Computed values

r2SCAN with half a core hole run on non-crystalline InGaZnO₄ formed by cooling at 270 kelvin per picosecond, O atom (neighbours Zn at 1.92 Å (which has 4 O), In at 2.07 Å (5 O), In at 2.20 Å (6 O)), quenched sample no. 1, free of defects, convolved with a 1 eV broadening function, energies calibrated on the observed peak of ZnO (remark: such values missed their lab check; a learned potential made the glass) finished: oxygen K-edge photoabsorption onset (defined by σ reaching 0.25 Mb) = 531.18 eV, center of mass of the O K-edge XAS spectrum between 528 and 548 eV = 538.44 eV, O K-edge XANES peak energy (peak 1 of 2) = 533.3 eV, O K-edge XAS peak position (peak 2 of 2) = 537.6 eV
r²SCAN run on Ir atom dissolved interstitially in amorphous Pd₈₀Si₂₀, starting positions at the largest voids, after relaxation, mean over sites (remark: a learned potential made the glass) finished: Bader charge of Ir at its equilibrium site = -0.88 e, volume assigned to iridium at rest by Bader partitioning of the charge density = 18.5 Å3, local magnetic moment of Ir in the relaxed position = 0.0 Bohr magnetons, first-neighbour distance of the Ir atom at its local energy minimum = 2.33 Å
ωB97X-D3(BJ) run on gaseous 1,3-C4F6, name: hexafluoro-1,3-butadiene finished: shortest C–F bond length = 1.314 Å, longest C–F bond distance = 1.347 Å, C-C bond length (min.) = 1.327 Å, max. bond length d(C-C) = 1.455 Å
rev-vdW-DF2 run on Ga-substituted Al(111) (one host atom replaced in the top layer) (remark: this method missed its lab check on pure metals) finished: substitution energy of Ga for Al (Ga referenced to gas-phase GaH₃ minus 3/2 H₂, Al to solid Al) = -1.61 eV, segregation energy ΔE_seg referenced to a like site 4.7 Å beneath the surface (negative values favour this site) = -0.22 eV